First-principles data

PBEsol gives HfZrIr2Sb2 (P-42m) an incompressibility of 153 GPa.

PBEsol predicts that PbSe$_{4}$Sn$_{3}$ (Cmmm, orthorhombic) has an incompressibility of 55 GPa.

EAM (force field) predicts that CoFe$_{4}$Ni$_{15}$ (P4/mmm, tetragonal) has an incompressibility of 164 GPa.

PET-OMat-S (machine-learned potential) gives Al$_{7}$CoCu$_{2}$Rh (C2, monoclinic) an incompressibility of 115 GPa.

MACE-MPA-0 (machine-learned potential) predicts that Ga$_{2}$SSi (I$\bar{4}$2d, tetragonal) has an incompressibility of 63 GPa.

EAM (force field) gives CoPt$_{5}$ (P4/mmm, tetragonal) an incompressibility of 269 GPa.

MACE-MPA-0 (machine-learned potential) gives Au$_{2}$Br$_{4}$K$_{5}$Rb (C2, monoclinic) an incompressibility of 14 GPa.

PET-OMat-S (machine-learned potential) gives La2Y2Zn3Ga (R3m) an incompressibility of 50 GPa.

PET-OMAD-S (machine-learned potential) predicts that NbSiZr (Pnma, orthorhombic) has an incompressibility of 142 GPa.

PBEsol predicts that InAlSe2 (Cc) has an incompressibility of 27 GPa.

EAM (force field) predicts that W2Mo5 (I4/mmm) has an incompressibility of 286 GPa.

MACE-MPA-0 (machine-learned potential) predicts that Mg$_{2}$Mo$_{4}$NiRh$_{5}$ (I4/mmm, tetragonal) has an incompressibility of 160 GPa.

rVV10 predicts that AsClTe (P6$_{3}$mc, hexagonal) has an incompressibility of 34 GPa.

PBEsol predicts that Al$_{4}$MgY (Immm, orthorhombic) has an incompressibility of 68 GPa.

PBEsol gives InSb3Se6 (P21/m) an incompressibility of 25 GPa.

SevenNet-0 (machine-learned potential) predicts that AsBaBiCaCd (Cmc2$_{1}$, orthorhombic) has an incompressibility of 25 GPa.

PBEsol predicts that Cu$_{13}$Pt$_{2}$ (P$\bar{1}$, triclinic) has an incompressibility of 183 GPa.

PET-OMat-S (machine-learned potential) predicts that Cs2Rb2KNaAs2 (P3m1) has an incompressibility of 11 GPa.

r²SCAN predicts that CuLi$_{2}$TaTe$_{4}$ (P$\bar{4}$2m, tetragonal) has an incompressibility of 12 GPa.

r²SCAN predicts that AgAuTa$_{3}$ (I4mm, tetragonal) has an incompressibility of 192 GPa.

r²SCAN gives Be$_{3}$SeTe$_{3}$Zn (Pmm2, orthorhombic) an incompressibility of 61 GPa.

PET-OMat-S (machine-learned potential) predicts that AlCu$_{2}$Ga$_{3}$La$_{2}$Pt$_{8}$ (Pm, monoclinic) has an incompressibility of 129 GPa.

PET-OMAD-S (machine-learned potential) gives Mo$_{4}$TaW$_{5}$ (P4/mmm, tetragonal) an incompressibility of 270 GPa.

SG4 predicts that RbAg3Se2 (P-3m1) has an incompressibility of 11 GPa.

MACE-MPA-0 (machine-learned potential) predicts that IrNiCu2Ag3 (Cm) has an incompressibility of 124 GPa.

PBEsol predicts that V3Ag2 (I4/mmm) has an incompressibility of 153 GPa.

PET-OMat-S (machine-learned potential) gives AsBa$_{4}$La$_{4}$Sb$_{3}$ (Amm2, orthorhombic) an incompressibility of 30 GPa.

PBEsol predicts that AgAu$_{9}$Cu$_{2}$ (Cmmm, orthorhombic) has an incompressibility of 168 GPa.

PBEsol gives stannite Ag$_{2}$CdGeSe$_{4}$ (I$\bar{4}$2m, tetragonal) an incompressibility of 56 GPa.

PET-MAD-S 1.6 (machine-learned potential) gives CuAg3Sb4S8 (Pm) an incompressibility of 36 GPa.

PBEsol predicts that FH$_{5}$Rb$_{2}$Si (I4mm, tetragonal) has an incompressibility of 19 GPa.

r²SCAN predicts that TaNbW4 (P-1) has an incompressibility of 273 GPa.